Calculated properties

We ran r²SCAN+rVV10 on tetragonal Ba2HfS4 [I4/mmm, no. 139] and found that its magnetic moment is 0.00 μ_B/atom.

When tetragonal Zr3Pd5 [P4/nmm, no. 129] is calculated with r2SCAN, the magnetic moment is 0.00 μ_B/atom.

When Al2CO [I-42d] is calculated with HSE06+D3, the magnetic moment is 0.00 μ_B/atom.

We ran r²SCAN+D4 on monoclinic Zn2P2S6 [C2/m, no. 12] and found that its magnetic moment is 0.00 μ_B/atom.

When tetragonal Rb2HgF4 [I4/mmm, no. 139] is calculated with rev-vdW-DF2, the magnetic moment is 0.00 μ_B/atom.

When rhombohedral YGaS2 [R-3m, no. 166] is calculated with r2SCAN, the magnetic moment is 0.00 μ_B/atom.

When trigonal InGa3Se4 [P3m1, no. 156] is calculated with r²SCAN+rVV10, the magnetic moment is 0.00 μ_B/atom.

When Pb2ScNbO6 [R3] is calculated with r2SCAN, the magnetic moment is 0.00 μ_B/atom.

We ran r2SCAN on UOsB4 [Cmmm] and found that its magnetic moment is 0.00 μ_B/atom.

We ran r2SCAN on IrTaO4 [P21212] and found that its magnetic moment is 0.00 μ_B/atom.

We ran r2SCAN on orthorhombic AcRh6GaGe3 [Amm2, no. 38] and found that its magnetic moment is 0.00 μ_B/atom.

When Y2Te3 [Fddd] is calculated with r²SCAN+rVV10, the magnetic moment is 0.00 μ_B/atom.

We ran r2SCAN on Ruddlesden–Popper Na2La2Ti3O10 and found that its magnetic moment is 0.00 μ_B/atom.

We ran r²SCAN+rVV10 on tetragonal BaZr2TeS3 [I4/mmm, no. 139] and found that its magnetic moment is 0.00 μ_B/atom.

We ran PBE on cubic PdAuCd2 [Fm-3m, no. 225] and found that its magnetic moment is 0.00 μ_B/atom.

We ran r²SCAN+rVV10 on cubic La3SnS [Pm-3m, no. 221] and found that its magnetic moment is 0.00 μ_B/atom.